Simulation summary

| Compound | Symmetry | Functional | Remark | Formation energy [eV per atom] |
|---|---|---|---|---|
| Ga7P4N3 | R3m | r2SCAN+SOC | doubtful: it includes the strain energy of another functional's geometry | -0.30 |
| AgSn3 | P4/mmm | hybrid DFT (HSE06) | - | 0.14 |
| ZnTeO4 | P2/c | DFT-PBEsol | - | -1.16 |
| MgSiSb2 | Pna21 | optB88-vdW | - | -0.06 |
| W3Ta | R-3m | hybrid DFT (HSE06) | - | -0.09 |
| Ta2TiAl9 | Fmmm | optB88-vdW | - | -0.36 |
| TiV2RuN2 | Imm2 | hybrid DFT (HSE06) | - | -0.85 |
| GaB4As4Sb | I-4 | PET-OMAD-S (machine-learned potential) | - | 0.06 |
| In2Al4N3As3 | P3m1 | MACE-MPA-0 (machine-learned potential) | - | -0.40 |
| Sc2Se2O6ClF | Pm | DFT (LDA) | doubtful: it includes the strain energy of another functional's geometry | -2.34 |
| TiMoTe4 | P-6m2 | rVV10 | - | -0.35 |
| Zr2In | P63/mmc | BEEF-vdW | - | -0.22 |
| In2Al2NAs3 | Amm2 | PET-OMAD-S (machine-learned potential) | - | -0.25 |
| NbAu2 | P6/mmm | SCAN | - | -0.27 |
| Hf4PtZn | Cmmm | DFT (r2SCAN) | - | -0.50 |
| Li3IrO4 | Cmmm | OFR2 | not the ground state | -1.54 |
| ZnTiF6 | R-3 | DFT (r2SCAN) | - | -3.29 |
| SrSnP | P4/nmm | TM | - | -0.81 |
| Pt4Ag6LiAu | I4/mmm | hybrid DFT (HSE06) | - | -0.09 |
| Cu2HgSnS2Te2 | Fmm2 | MACE-MPA-0 (machine-learned potential) | - | -0.21 |
| Pt3Zn | I4/mmm | DFT (LDA) | - | -0.26 |
| Rh3In | I4/mmm | vdW-DF3-opt2 | doubtful: it includes the strain energy of another functional's geometry | -0.16 |
| HgCdSe2 | R3m | SCAN | doubtful: it includes the strain energy of another functional's geometry | -0.44 |
| Hg2Zn3Se4Te | R3m | BEEF-vdW | - | -0.39 |
| Cd2ScBiO6 | R3 | hybrid DFT (HSE06) | - | -1.64 |
| YNiO3 | R-3c | DFT-PBEsol | - | -2.28 |
| K4CdAs2 | R-3m | DFT (r2SCAN) | doubtful: it includes the strain energy of another functional's geometry | -0.55 |
| Au3AgZn4 | R-3m | r2SCAN+D3(BJ)-ATM+SOC | doubtful: it includes the strain energy of another functional's geometry | -0.19 |
| VZn3 | P63/mmc | TM | doubtful: it includes the strain energy of another functional's geometry | -0.01 |
| RbKSeS | P3m1 | hybrid DFT (HSE06) | - | -1.01 |
| NbIr2Al | Fm-3m | PET-MAD-S 1.6 (machine-learned potential) | - | -0.60 |
| KTlPb2Cl6 | R3 | hybrid DFT (HSE06) | - | -1.39 |